Calculated properties

(010)-oriented CdZn2O3 surface (space group No. 44), t_film = 20.0 Å by GGA-PBEsol -> electron affinity 5.7 eV
chalcopyrite CuAlS2 (space group I-42d), neutral S vacancy, 32-atom cell by r²SCAN -> mean outward shift of the defect site's first shell of neighbours 0.073 Å, largest shift of a host atom 0.547 Å
(11-20)-oriented TaVN2 surface (space group No. 187), t_film = 5.7 Å by r²SCAN (remark: doubtful: it includes the strain energy of another functional's geometry) -> surface energy 3.1 J/m²
YGa2, (11-20) film, about 8 Å thick, with Si for the outermost Ga by GGA-PBE -> work function 4.1 eV
W2Se3Te (space group No. 12), 2D form, 2 layers thick by LDA -> ionization energy 4.6 eV
MoTe2 (space group No. 11) by LDA -> density of states within about 0.4 eV of the Fermi level 0.375 states/eV per atom
RuCoNi (space group No. 11) by RPBE -> magnetic moment 0.6 μB per atom
InAlPSb (space group No. 160), Te_Sb, sublattice concentration 1/7 by GGA-PBEsol -> density of states within about 0.4 eV of the Fermi level 0.157 states/eV per atom
MgZnSi2O6 (space group R3) by MACE-MPA-0 (machine-learned potential) -> formation energy -2.6 eV per atom
(100)-oriented VCoCu surface (space group No. 107), t_film = 4.5 Å by LDA -> work function 4.1 eV
(100)-oriented WTiO4 surface (space group No. 51), t_film = 5.9 Å by r²SCAN -> work function 3.8 eV
(111)-oriented VAg3 surface (space group No. 221), t_film = 4.8 Å by GGA-PBE -> mean distance to the nearest neighbour 2.798 Å, distance between the film's outermost nuclei 2.584 Å, shortest distance between two atoms 2.798 Å